At the DFT-LDA level, Ba2Nb2O7 (C2/m) shows a volume of 19 Å³ per atom.
At the r2SCAN meta-GGA level, Ba2CdCaSe4 (P2/m) shows a lowest zone-centre optic mode frequency (negative when imaginary) of 36.63 cm⁻¹, a mean electronic dielectric constant ε∞ of 5.876 and an isotropically averaged refractive index n(λ → ∞) of 2.424.
At the vdW-DF2 level, Ga2GeS (I-42d, #122) shows a volume of 26 Å³ per atom.
According to MS0, LiO3 (Imm2, #44) has a N(E) within ~0.4 eV of EF of 0.213 states/eV per atom.
According to AM05, LaGaF6 (R-3, #148) (remark: doubtful) has a mh* (harmonic average over directions) of 5.927 m0.
According to DFT (PBEsol), Pt2AuCu2 (C2/m) has a N(E) within ~0.4 eV of EF of 0.673 states/eV per atom, a Voigt–Reuss–Hill shear modulus of 49.08 GPa, a VRH-averaged elastic modulus E of 136.7 GPa, an ω_max(Γ) of the simulation cell of 200.1 cm⁻¹, a Hill-averaged Poisson ratio of 0.393 and a vL (polycrystal) of 4.062 km/s.
At the optB88-vdW level, Ca4Zn3CdSi4 (Imm2, #44) (remark: doubtful: it includes the strain energy of another functional's geometry) shows an enthalpy of formation of -0.5 eV per atom.
According to r2SCAN+SOC, InGa3Sb3As (Pmm2, #25) (remark: doubtful: so small a gap may close between the k-points) has a calculated band-gap energy of 0.0 eV.
According to r2SCAN meta-GGA, Cd3Zn2STe4 (Cm) has a mh* (harmonic average over directions) of 0.243 m0.
According to M06, ZnAl2SiN4 (I-42m, #121) has a calculated lowest direct band-gap energy E_dir of 5.768 eV.
At the HSE06 hybrid DFT level, BaSbO3 (R-3, #148) shows a lowest zone-centre optic mode frequency (negative when imaginary) of 14.80 cm⁻¹.
At the DFT-LDA level, monoclinic Ga2O3 (uniaxial strain ∥ [010]: +2%) shows a calculated band-gap energy of 2.2 eV. Measurements on unstrained Ga2O3 (β, C2/m) find a band gap of 4.8 eV (298 K).
According to DD-RSH-CAM, orthorhombic SiS2 has a calculated band-gap energy of 5.1 eV.
At the AM05 level, Al4SbBi3 (P-43m, #215) shows a lowest zone-centre optic mode frequency (negative when imaginary) of 43.40 cm⁻¹.
According to HSE06 hybrid DFT, Li2GaScO4 (I-4, #82) has a calculated lowest direct band-gap energy E_dir of 6.157 eV.
According to MACE-MPA-0 (machine-learned potential), Sr3CaSO3 (Pm-3m, #221) has a volume of 20 Å³ per atom.
At the r2SCAN meta-GGA level, Sn7Se2Te5 (C2/m) shows a shortest Se–X distance (X in the first shell) of 3.021 Å and a maximum first-shell bond length around selenium of 3.213 Å.
According to HSE03, Cd4LaY (F-43m, #216) has a Hill-averaged Poisson ratio of 0.280, a vL (polycrystal) of 3.563 km/s, a transverse acoustic velocity vT in polycrystalline form of 1.969 km/s and a Debye temperature derived from elastic moduli of 222.0 K.
According to PET-MAD-S 1.6 (machine-learned potential), PbZn3Se2STe (Cm, #8) (in the CdZn3Se2STe lattice) (remark: without LO-TO splitting) has a highest Γ-point phonon frequency of 285 cm⁻¹.
According to B3PW91, In5AlAs2Sb4 (P3m1, #156) (-1% (0001) biaxial strain) has a calculated lowest direct band-gap energy E_dir of 0.429 eV.
According to DFT (PBEsol), Pt2CdGa (P4/mmm) (remark: without LO-TO splitting) has a highest Γ-point phonon frequency of 216 cm⁻¹.
At the DFT (PBEsol) level, Zr2CuZn (P4/mmm, #123) shows an enthalpy of formation of -0.2 eV per atom.
At the DFT (PBEsol) level, RbMgAs3O6 (R3) (remark: without LO-TO splitting) shows a highest Γ-point phonon frequency of 844 cm⁻¹.
At the HSE06 hybrid DFT level, Ag2Cu3Al3 (R32, #155) shows an enthalpy of formation of -0.1 eV per atom.
According to r2SCAN+SOC, Sr3YAl8 (P3m1) has a N(E) within ~0.4 eV of EF of 0.507 states/eV per atom.
According to SOGGA11, Hf3ScAg4 (I4mm, #107) has a volume of 20 Å³ per atom.
According to BLYP, ZrTaV2Ge2 (P4mm, #99) has a N(E) within ~0.4 eV of EF of 0.502 states/eV per atom.
At the SevenNet-0 (machine-learned potential) level, Li2IrSb (F-43m) shows an enthalpy of formation of -0.5 eV per atom.
According to r2SCAN meta-GGA, Cu2CdSiS4 (Pmn21, #31) (uniaxial strain ∥ [010]: +1.5%) has a maximum first-shell bond length around copper of 2.328 Å and an average Poisson strain of -0.444 %.
According to r2SCAN meta-GGA, wurtzite ZnS (P63mc, #186) (+2% (10-10) biaxial strain) has a calculated lowest direct band-gap energy E_dir of 2.532 eV. In experiments on unstrained ZnS (2H, P63mc), the band gap is 3.91 eV (2 K, gap at Gamma).
According to SevenNet-0 (machine-learned potential), Ga5Al2As4Sb3 (R3m, #160) has a bulk elastic modulus of 49 GPa.
According to DD-PBE0, CdTa2O6 (Imm2, #44) has a calculated lowest direct band-gap energy E_dir of 4.494 eV.